DFT results

| Crystal | Symmetry | Functional | Remark | ΔEf [eV per atom] | experiment |
|---|---|---|---|---|---|
| Au₃Cu | R3̄m, rhombohedral | HSE06 | doubtful: it includes the strain energy of another functional's geometry | 0.0 | Au3Cu (phase not stated): formation enthalpy = -16.1 kJ/mol (298 K) |